DFT results

1. ordered Mg0.5Cd0.5O in R-3m: an optimally tuned hybrid (PBE-based, with a spin-orbit correction) calculated band gap indirectness (E_dir − Eg) from the optimally tuned hybrid 0.49 eV
2. CLaO in C2/m: an optimally tuned hybrid (PBE-based, with a spin-orbit correction) calculated band gap indirectness (E_dir − Eg) from the optimally tuned hybrid 0.00 eV
3. Al2B2O7Pb in R32: an optimally tuned hybrid (PBE-based, with a spin-orbit correction) calculated band gap indirectness (E_dir − Eg) from the optimally tuned hybrid 0.16 eV
4. CuIn5S8 in F-43m: an optimally tuned hybrid (PBE-based, with a spin-orbit correction) calculated band gap indirectness (E_dir − Eg) from the optimally tuned hybrid 0.09 eV
5. wurtsalt ZnZrN2 in P3m1: an optimally tuned hybrid (PBE-based, with a spin-orbit correction) calculated band gap indirectness (E_dir − Eg) from the optimally tuned hybrid 0.69 eV
6. La4O4Se3 in Amm2: an optimally tuned hybrid (PBE-based, with a spin-orbit correction) calculated band gap indirectness (E_dir − Eg) from the optimally tuned hybrid 0.00 eV
7. BaO6PbSi2 in P21: an optimally tuned hybrid (PBE-based, with a spin-orbit correction) calculated band gap indirectness (E_dir − Eg) from the optimally tuned hybrid 0.08 eV
8. BeSe4Zn3 in P-43m: an optimally tuned hybrid (PBE-based, with a spin-orbit correction) calculated band gap indirectness (E_dir − Eg) from the optimally tuned hybrid 0.00 eV